Formula; Case; Theory; Remark; Result
gas-phase dissociative electron attachment e⁻ + c-C5F10 → C5F9 (SMILES F[C]1C(F)(F)C(F)(F)C(F)(F)C1(F)F) + F⁻; parent molecule: decafluorocyclopentane; PBE0-D3(BJ)//ωB97X-D3(BJ); not checked against measurements; minimum energy thermochemically required for the reaction at 0 K 1.35 eV
thermal (plasma-free) ALD of Mo on Mo(321), MoCl₅ + H₂O chemistry; doses: 10 Pa for 2 s then 100 Pa for 10 s, with 5 s purges; a mean-field microkinetic model on RPBE//rev-vdW-DF2 (worse than guessing on published processes); "this model missed its lab check; every site acts as a step edge in the model; saturation is unsure, as dense layers rebuild the surface; no growth of Mo, with solid MoCl2 favoured; that may be false, as this functional puts deposition too far uphill"; "net areal density of Mo atoms added per cycle at 100 °C 0.00 atoms/nm²; net areal density of Mo atoms added per cycle at 200 °C 0.00 atoms/nm²"
a-HfO₂ slab with 6.7 surface OH per nm²; "reaction O-H* + Ru(EtCp)2 → O-Ru(EtCp)* + EtCpH (Ru(EtCp)2 = bis(ethylcyclopentadienyl)ruthenium) at a full inhibitor layer of acetylacetone (enol) (bound by Hacac + OH* → C5H7O2* + H2O; 3.3 per nm²), less one molecule per cell,, 1.19 nm² cell, gas at 10 Pa"; transition-state theory on HSE06-D3(BJ)//r2SCAN+rVV10; "not checked against measurements; a higher saddle may lie on the way; crowded by its periodic images; from a constrained structure, not a true saddle; one patch of a glass that a learned potential made; the separated products may be too high; with estimated vibrations"; "base-10 logarithm of the per-site net rate in s⁻¹ at 150 °C, assuming no competing reactions -32.1; base-10 logarithm of the per-site net rate in s⁻¹ at 250 °C, assuming no competing reactions -26.3; base-10 logarithm of the per-site net rate in s⁻¹ at 350 °C, assuming no competing reactions -22.4"
a free-standing (-111) film of 2 cation layers cut from monoclinic (P21/c) Hf0.5Zr0.5O2; Hf and Zr in alternate planes, bare; one-shot HSE06 on r2SCAN+rVV10 orbitals and geometries; not checked against measurements; "specific surface energy (mean of both faces) 1.05 J/m²; relative energy ΔE referenced to monoclinic P21/c bulk 723.1 meV per cation"
β-SiC; Ga_C center, charge -1, no free-carrier scattering, 1e20 defects/cm³; PBEsol (partly with r2SCAN force constants) + T-matrix and Boltzmann transport; "the same calculation in r2SCAN missed its lab check on dopants that give free carriers; the defect's scattering is probably a little low; may not be converged in the phonon mesh"; lattice thermal conductivity at room temperature with defect scattering from force-constant changes only 266 W/m·K
wurtzite AlN co-doped with Ca (8.33% of cation sites) and Zr (8.33% of cation sites); (0001) film at -2% biaxial strain, one quasi-random Al40Ca4Zr4N48 cell, single domain; GGA-PBEsol; not checked against measurements; "e33 1.35 C m⁻²; e31 -0.76 C m⁻²; e15 -0.54 C m⁻²; effective piezoelectric stress coefficient e31,f of a clamped film -1.28 C m⁻²"
a-SiCN:H (21 at.% H, Si₄₆N₃₂C₂₆H₂₈); reaction Si-C + NH3 → Si-NH2 + H-C of one molecule with one Si-C bond, at one 1.91 Å bond picked as typical, with the attacked Si bonded to 2 N and 2 C, and the leaving C to 4 Si at angles of 98°, 118° and 137° to the bond; r2SCAN on r2SCAN+rVV10 geometries; "the same calculation in r2SCAN+rVV10 missed its lab check on reaction energies; the glass is a bond-switching model; other bonds change too; this glass's gap and easiest reactions may be those of defects"; energy of reaction from the separated gas molecule and glass, negative when energetically favored 1.11 eV
bimolecular gas-phase exchange SnCl₄ + Si₂H₆ → SnHCl₃ + SiH₃SiH₂Cl; -; PW6B95-D3(BJ)//ωB97X-D3(BJ); not checked against measurements; H(TS) − H(separated reactants) at 298 K on the singlet (S = 0) surface 116.6 kJ/mol